Simulation summary

## AgRhF4 (Cmmm)
SevenNet-l3i5+D3(BJ) (machine-learned potential) results
remark: without LO-TO splitting
maximum zone-center phonon frequency (no LO-TO splitting): 500 cm^-1

## rhombohedral Sc₂InN (R3̄m)
HSE results
incompressibility: 110 GPa

## LaZnGa2 (P4/mmm)
r²SCAN results
formation energy from the elements: -0.4 eV/atom

## tetragonal Ag₂Rh₅ (I4/mmm)
r²SCAN-L results
electronic DOS in a window of about ±0.2 eV centered on the Fermi energy: 1.183 states/eV per atom